Calculated properties

Within PET-OMAD, anharmonic (SCPH) (on a structure that the potential relaxed and DFT didn't), half-Heusler TiNiSi (temperature: 300) is found to have a static frequency of the softest supercell mode at 300 K from SCPH with an MLIP of 101 1/cm, a lowest cell-doubling ω_static (SCPH, 300 K, MLIP) of 152 1/cm, a static SCPH frequency of the lowest zone-center optical mode (when polar) at 300 K using an MLIP of 297 1/cm, a σ^A(300 K) from SCPH using an ML potential of 0.14, a vibrational free energy at 300 K from SCPH with a machine-learned potential of 20.8 meV atom⁻¹ and a temperature above which the structure is dynamically stable by SCPH with a machine-learning interatomic potential of 0.0 K.